We ran HSE06 ΔSCF on a Si atom (bonded to 1 H at 1.75 Å and 4 C at 1.90 to 1.96 Å; bonded to the added H; 5.2 Å into the 4H-SiC from the interface) at interstitial H (charge -1; 3.8 Å into the 4H-SiC from the interface) in a stack of nitrided SiO₂ film on a 4H-SiC(11-20) substrate (remark: atoms' shifts narrowly missed their lab check; one small model of the interface; the frozen core made Si's shifts 12% too large in test molecules) and found that its Si 2p BE shift vs. the same atom without the defect is -0.62 eV.

When the aqueous cleavage of the Si-Si bond of SiF₃-SiF₃ (a cluster model of silicon) by F⁻ (extra explicit waters: 3, etchant: 1 M, mechanism: associative) is calculated with LC-ωPBE-D3(BJ)/SMD//B3LYP-D4 (remark: this method missed its lab check), the overall free-energy barrier ΔG‡ (25 °C, largest climb from the reactants or any earlier minimum) is 64.1 kJ mol⁻¹ and the log₁₀(k_TST/s⁻¹) per bond (25 °C, [etchant] = 1 M) is 1.6.